Calculated properties

| Formula | Symmetry | Theory | Tc-site μ_spin magnitude (incl. SOC) [μB] |
|---|---|---|---|
| K₂TcI₂Cl₄ | #12 | r2SCAN+rVV10 | 2.07 |